{"formula": "Zr13Re2Te12", "sg": "Cm", "case": "far pair", "xc": "TM", "remark": "doubtful: it includes the strain energy of another functional's geometry", "pair interaction energy (negative = attractive) [eV]": 1.062}
{"formula": "In₂Ga₁₃Al₉N₁₅P₉", "sg": "P31m", "case": "small pair separation", "xc": "DFT-PBEsol", "remark": "doubtful: the cells may differ in a second way, such as a distortion that only some of them made, so their differences needn't come from the stated change", "pair interaction energy (negative = attractive) [eV]": -0.123}
{"formula": "Li₅C₉PO₁₀", "sg": "Cm", "case": "intermediate pair", "xc": "DFT (r2SCAN)", "pair interaction energy (negative = attractive) [eV]": -1.396}
{"formula": "K4Y2Sb2Se7I", "sg": "P1", "case": "middle pair", "xc": "hybrid DFT (HSE06)", "remark": "doubtful: it includes the strain energy of another functional's geometry", "pair interaction energy (negative = attractive) [eV]": -0.674}
{"formula": "Mg₇ReC₁₂", "sg": "P1", "case": "intermediate pair", "xc": "DFT-PBEsol", "pair interaction energy (negative = attractive) [eV]": -0.744}
{"formula": "ordered In₃Se₃.₅S₀.₅", "sg": "R3m", "case": "distant pair", "xc": "BEEF-vdW", "remark": "doubtful: it includes the strain energy of another functional's geometry", "pair interaction energy (negative = attractive) [eV]": 0.044}
{"formula": "Ga₂Al₅GeSb₈", "sg": "P1", "case": "small pair separation", "xc": "GAM", "remark": "doubtful: it includes the strain energy of another functional's geometry", "pair interaction energy (negative = attractive) [eV]": -0.006}
{"formula": "La₃Ni₃Au₃Sn₅Sb", "sg": "P2", "case": "distant pair", "xc": "DFT (r2SCAN)", "remark": "doubtful: the reference from which the result counts may be unsound", "pair interaction energy (negative = attractive) [eV]": 0.022}
{"formula": "Li₂Ga₂₂Ge₃", "sg": "P1", "case": "small pair separation", "xc": "DFT (LDA)", "remark": "doubtful: it includes the strain energy of another functional's geometry", "pair interaction energy (negative = attractive) [eV]": -0.423}
{"formula": "Ta₉MoNb₂C₆", "sg": "P3m1", "case": "intermediate pair", "xc": "DFT (r2SCAN)", "remark": "doubtful: the reference from which the result counts may be unsound", "pair interaction energy (negative = attractive) [eV]": -0.095}
{"formula": "TiIn₇As₅Sb₃", "sg": "Cm", "case": "intermediate pair", "xc": "hybrid DFT (HSE06)", "remark": "doubtful: it includes the strain energy of another functional's geometry", "pair interaction energy (negative = attractive) [eV]": 0.146}
{"formula": "W4NiIr5Co6", "sg": "Pmm2", "case": "middle pair", "xc": "r2SCAN+rVV10", "remark": "doubtful: it includes the strain energy of another functional's geometry", "pair interaction energy (negative = attractive) [eV]": -0.105}
{"formula": "Pt3BSi8P6", "sg": "P1", "case": "middle pair", "xc": "BEEF-vdW", "remark": "doubtful: it includes the strain energy of another functional's geometry", "pair interaction energy (negative = attractive) [eV]": 0.179}
{"formula": "Mg3Ti5BiO15", "sg": "P1", "case": "middle pair", "xc": "hybrid DFT (HSE06)", "remark": "doubtful: the cell, or its vacuum, may be too small for this result", "pair interaction energy (negative = attractive) [eV]": -0.505}
{"formula": "Co7ReFe8", "sg": "Cmmm", "case": "middle pair", "xc": "MACE-MPA-0 (machine-learned potential)", "pair interaction energy (negative = attractive) [eV]": -0.163}
{"formula": "ordered Hf₀.₂₅Ti₁.₇₅ZnN", "sg": "C2/m", "case": "small pair separation", "xc": "PET-MAD-S 1.6 (machine-learned potential)", "pair interaction energy (negative = attractive) [eV]": -0.019}
{"formula": "ReSi₅N₈", "sg": "P1", "case": "distant pair", "xc": "r2SCAN+rVV10", "remark": "doubtful: the reference from which the result counts may be unsound", "pair interaction energy (negative = attractive) [eV]": 0.335}
{"formula": "CdIn₅Al₂Sb₈", "sg": "P4̄", "case": "intermediate pair", "xc": "PET-MAD-S 1.6 (machine-learned potential)", "pair interaction energy (negative = attractive) [eV]": 0.170}
{"formula": "Be₂₅As₂Te₂₇", "sg": "Imm2", "case": "small pair separation", "xc": "HSEsol", "remark": "doubtful: it includes the strain energy of another functional's geometry", "pair interaction energy (negative = attractive) [eV]": -1.842}
{"formula": "Ta₄CrMo₅C₄N₆", "sg": "Cm", "case": "intermediate pair", "xc": "OFR2", "remark": "doubtful: it includes the strain energy of another functional's geometry", "pair interaction energy (negative = attractive) [eV]": -0.407}
{"formula": "TaPd11Sn4", "sg": "P4/mmm", "case": "middle pair", "xc": "hybrid DFT (HSE06)", "remark": "doubtful: it includes the strain energy of another functional's geometry", "pair interaction energy (negative = attractive) [eV]": -0.009}
{"formula": "Nb₈ReN₉", "sg": "R3m", "case": "distant pair", "xc": "PET-OMAD-S (machine-learned potential)", "remark": "doubtful: the cell, or its vacuum, may be too small for this result", "pair interaction energy (negative = attractive) [eV]": 0.092}
{"formula": "Rb4Ag2As2SeS7", "sg": "P1", "case": "far pair", "xc": "vdW-DF2", "remark": "doubtful: it includes the strain energy of another functional's geometry", "pair interaction energy (negative = attractive) [eV]": 0.020}
{"formula": "Sc₄B₇C", "sg": "Cmmm", "case": "small pair separation", "xc": "DFT-PBEsol", "remark": "doubtful", "pair interaction energy (negative = attractive) [eV]": 0.625}